Simulation summary

crystal & case & method & effective coordination number of Dy & mean bond length of Dy [Å] & effective coordination number of Hf & mean bond length of Hf [Å] & effective coordination number of O & mean bond length of O [Å] \\
\hline
non-polar orthorhombic (Pbcn) HfO2 with Dy on 6.25% of the cation sites and compensating vacancies on 1.56% of the O sites & stress-free, one quasi-random Hf30Dy2O63 cell & r2SCAN+rVV10 & 5.5 & 2.244 & 5.7 & 2.078 & 2.9 & 2.084 \\